Simulation summary

| Formula | Case | Functional | Remark | Result |
|---|---|---|---|---|
| methylated a-SiO₂ representing SiOCH, with surface densities of 2.8 nm⁻² for Si-CH₃ and 1.4 nm⁻² for OH | reaction O-[C3H9Si]* + AlHMe2 → O-AlHMe* + [C3H9Si]Me (AlHMe2 = hydridodimethylaluminium) at a full inhibitor layer of (dimethylamino)trimethylsilane (bound by SiMe3(NMe2) + H* → SiC3H9* + C2H7N; 0.7 per nm²), 1.45 nm² cell, gas at 10 Pa | transition-state theory on optB88-vdW//r2SCAN+rVV10 | not checked against measurements; one patch of a glass that a learned potential made; the slab may have a lower form; with estimated vibrations | log10 of the rate constant from the adsorbed state in s⁻¹ at 250 °C -1.5 |
| clean Ru(0001) | reaction HfCpCl3 → Hf(C5H5)Cl2* + Cl* (HfCpCl3 = trichloro(cyclopentadienyl)hafnium) at a full inhibitor layer of bis(dimethylamino)dimethylsilane (bound by SiMe2(NMe2)2 → SiC6H17N2* + ½ H2; 1.9 per nm²), 1.57 nm² cell, gas at 10 Pa | transition-state theory on rev-vdW-DF2//r2SCAN+rVV10 | not checked against measurements; from a constrained structure, not a true saddle; the inhibitors move aside, over an unknown barrier; the top may be a constrained point on the way into the layer; with estimated vibrations | log10 of the rate constant from the adsorbed state in s⁻¹ at 250 °C -0.4 |
| bare TiN(100) surface | reaction Mo(CO)6 → Mo(CO)5* + CO* at a full inhibitor layer of thiophene (bound by thiophene → C4H3S* + ½ H2; 3.9 per nm²), 1.78 nm² cell, gas at 10 Pa | transition-state theory on rev-vdW-DF2//r2SCAN+rVV10 | not checked against measurements; from a constrained structure, not a true saddle; its electronic state is in doubt; the inhibitors move aside, over an unknown barrier; with estimated vibrations | log10 of the rate constant from the adsorbed state in s⁻¹ at 250 °C -15.1 |
| amorphous MoO3 with 4.1 OH per nm² (a model of molybdenum's native oxide), carrying the product of Ru(dmbd)(CO)3 → Ru(dmbd)(CO)2* + CO | reaction Ru(dmbd)(CO)2* + H2 → Ru(dmbd)(CO)(H2)* + CO, 1.46 nm² cell, gas at 10 Pa | transition-state theory on rev-vdW-DF2//r2SCAN+rVV10 | not checked against measurements; from a constrained structure, not a true saddle; its electronic state is in doubt; one patch of a glass that a learned potential made; the precursor's own reaction is doubtful; with estimated vibrations | log10 of the rate constant from the adsorbed state in s⁻¹ at 250 °C 2.1 |
| bare W(110) | reaction [C2H5O]* + HfI4 → I* + [C2H5O]HfI3 at a full inhibitor layer of ethanol (bound by EtOH → C2H5O* + ½ H2; 6.7 per nm²), less one molecule per cell,, 1.48 nm² cell, gas at 10 Pa | transition-state theory on optB88-vdW//r2SCAN+rVV10 | not checked against measurements; from a constrained structure, not a true saddle; the reference layer relaxed to a lower form; the top may be a constrained point on the way into the layer; with estimated vibrations | log10 of the rate constant from the adsorbed state in s⁻¹ at 250 °C -8.0 |
| bare Pt(111) | reaction Hf(NMe2)4 → Hf(NMe2)3* + NMe2* (Hf(NMe2)4 = tetrakis(dimethylamido)hafnium) at a full inhibitor layer of pyridine (bound by pyridine → C5H4N* + ½ H2; 4.2 per nm²), less one molecule per cell,, 1.67 nm² cell, gas at 10 Pa | transition-state theory on rev-vdW-DF2//r2SCAN+rVV10 | not checked against measurements; from a constrained structure, not a true saddle; with estimated vibrations | log10 of the rate constant from the adsorbed state in s⁻¹ at 250 °C -15.4 |
| amorphous HfO2 with 6.7 OH per nm² | reaction [C6H6N]* + ZrCl4 → Cl* + [C6H6N]ZrCl3 at a full inhibitor layer of aniline (bound by aniline + OH* → C6H6N* + H2O; 4.2 per nm²), less one molecule per cell,, 1.19 nm² cell, gas at 10 Pa | transition-state theory on ωB97M-V//r2SCAN+rVV10 | not checked against measurements; from a constrained structure, not a true saddle; one patch of a glass that a learned potential made; the constraint may raise the top; the products lie above the transition state; with estimated vibrations | log10 of the rate constant from the adsorbed state in s⁻¹ at 250 °C -2.0 |
| β-Si3N4(0001) with 6.0 OH and 6.0 NH per nm², carrying the product of O-H* + Ru(EtCp)(dmpd) → O-Ru(EtCp)* + Hdmpd | reaction Ru(EtCp)* + H2 → RuH* + EtCpH, 1.50 nm² cell, gas at 10 Pa | transition-state theory on ωB97M-V//r2SCAN+rVV10 | not checked against measurements; a lower path may exist; includes a rearrangement of the surface; the reference surface relaxed to a lower form; the slab has a lower form; with estimated vibrations | log10 of the rate constant from the adsorbed state in s⁻¹ at 250 °C -2.1 |
| clean Cu(111) | reaction [C5HF6O2]* + Ru(tmm)(CO)3 → [C5HF6O2]Ru(tmm)(CO)2* + CO (Ru(tmm)(CO)3 = tricarbonyl(trimethylenemethane)ruthenium) at a full inhibitor layer of hexafluoroacetylacetone (enol) (bound by Hhfac → C5HO2F6* + ½ H2; 2.7 per nm²), 1.48 nm² cell, gas at 10 Pa | transition-state theory on optB88-vdW//r2SCAN+rVV10 | not checked against measurements; an unconfirmed saddle; with estimated vibrations | log10 of the rate constant from the adsorbed state in s⁻¹ at 250 °C -8.9; log10 of the reactive sticking coefficient at 250 °C -22.5 |
| clean Co(0001) | reaction Mo(NtBu)2(NMe2)2 → Mo(NtBu)2(NMe2)* + NMe2* (Mo(NtBu)2(NMe2)2 = bis(tert-butylimido)bis(dimethylamido)molybdenum), 1.47 nm² cell, gas at 10 Pa | transition-state theory on optB88-vdW//r2SCAN+rVV10 | r2SCAN+rVV10 missed its lab check on sticking probabilities; from a constrained structure, not a true saddle; with estimated vibrations | log10 of the rate constant from the adsorbed state in s⁻¹ at 250 °C 11.0 |
| OH-terminated amorphous Al₂O₃ (7.2 OH nm⁻²) | reaction [C5H7O2]* + Hf(NMe2)4 → NMe2* + [C5H7O2]Hf(NMe2)3* (Hf(NMe2)4 = tetrakis(dimethylamido)hafnium) at a full inhibitor layer of acetylacetone (enol) (bound by Hacac + OH* → C5H7O2* + H2O; 3.6 per nm²), 1.11 nm² cell, gas at 10 Pa | transition-state theory on HSE06-D3(BJ)//r2SCAN+rVV10 | not checked against measurements; from a constrained structure, not a true saddle; one patch of a glass that a learned potential made; the slab has a lower form; the top may be a constrained point on the way into the layer; with estimated vibrations | log10 of the rate constant from the adsorbed state in s⁻¹ at 250 °C -10.9 |
| hydroxylated wurtzite ZnO(0001), with 5.6 bridging OH per nm² | reaction Hf(NMe2)4 → Hf(NMe2)3* + NMe2* (Hf(NMe2)4 = tetrakis(dimethylamido)hafnium) at a full inhibitor layer of butanethiol (bound by BuSH + OH* → C4H9S* + H2O; 5.5 per nm²), 1.44 nm² cell, gas at 10 Pa | transition-state theory on optB88-vdW//r2SCAN+rVV10 | not checked against measurements; from a constrained structure, not a true saddle; the polar slab has an unscreened field; with estimated vibrations | log10 of the rate constant from the adsorbed state in s⁻¹ at 250 °C -95.0 |
| OH-terminated amorphous InGaZnO₄ (6.9 OH nm⁻²) | reaction O-H* + Ru(PhEt)(Et-chd) → O-Ru(Et-chd)(PhEt·H)* (Ru(PhEt)(Et-chd) = (1-ethyl-1,4-cyclohexadiene)(ethylbenzene)ruthenium), 1.16 nm² cell, gas at 10 Pa | transition-state theory on optB88-vdW//r2SCAN+rVV10 | r2SCAN+rVV10 missed its lab check on sticking probabilities; a higher saddle may lie on the way; a lower path may exist; an unconfirmed saddle; crowded by its periodic images; from a constrained structure, not a true saddle; one patch of a glass that a learned potential made; the slab has a lower form; with estimated vibrations | log10 of the rate constant from the adsorbed state in s⁻¹ at 250 °C 1.2 |
| OH-terminated amorphous TiO₂ (4.1 OH nm⁻²) | reaction Ru(C6H6)(chd) → Ru(C6H6)* + chd (Ru(C6H6)(chd) = (benzene)(1,3-cyclohexadiene)ruthenium), 1.46 nm² cell, gas at 10 Pa | transition-state theory on HSE06-D3(BJ)//r2SCAN+rVV10 | r2SCAN+rVV10 missed its lab check on sticking probabilities; a higher saddle may lie on the way; a lower path may exist; an upper limit; its electronic state is in doubt; one patch of a glass that a learned potential made | log10 of the rate constant from the adsorbed state in s⁻¹ at 250 °C -1.5 |
| OH/H-terminated Si₀.₅Ge₀.₅(100) (Si-OH and Ge-H on every dimer, alternating from side to side along the row) | reaction Ge-H* + MoOCl4 → Ge-Cl* + MoHOCl3, 1.22 nm² cell, gas at 10 Pa | transition-state theory on HSE06-D3(BJ)//r2SCAN+rVV10 | r2SCAN+rVV10 missed its lab check on sticking probabilities; an electron probably moves on adsorption; one random arrangement of the alloy; with estimated vibrations | log10 of the rate constant from the adsorbed state in s⁻¹ at 250 °C 1.7 |
| NH₂/OH/NH-terminated amorphous Si₂N₂O (1.7, 3.4 and 3.4 groups/nm², respectively) | reaction N-H* + Mo(PhEt)2 → N-Mo(PhEt)(PhEt·H)* (Mo(PhEt)2 = bis(ethylbenzene)molybdenum), 1.18 nm² cell, gas at 10 Pa | transition-state theory on ωB97M-V//r2SCAN+rVV10 | r2SCAN+rVV10 missed its lab check on sticking probabilities; a lower path may exist; crowded by its periodic images; its edge-sharing tetrahedra may be unusually reactive; one patch of a glass that a learned potential made; the slab has a lower form; with estimated vibrations | log10 of the rate constant from the adsorbed state in s⁻¹ at 250 °C -13.1 |
| hydroxylated (0001) surface of hexagonal La₂O₃ with 10.0 OH groups per nm² | reaction HfCl4 → HfCl3* + Cl* at a full inhibitor layer of aniline (bound by aniline + OH* → C6H6N* + H2O; 3.3 per nm²), 1.20 nm² cell, gas at 10 Pa | transition-state theory on rev-vdW-DF2//r2SCAN+rVV10 | not checked against measurements; from a constrained structure, not a true saddle; other bonds change too; the slab has a lower form; the surface has many forms, and lower ones may exist; the top may be a constrained point on the way into the layer; with estimated vibrations | log10 of the rate constant from the adsorbed state in s⁻¹ at 250 °C 5.7 |